Simulation summary

We ran HSE06@PBE on In2GaAlN4 (P3m1, No. 156) (under biaxial strain of +1% in the (0001) plane) and found that its computed band gap is 1.53 eV.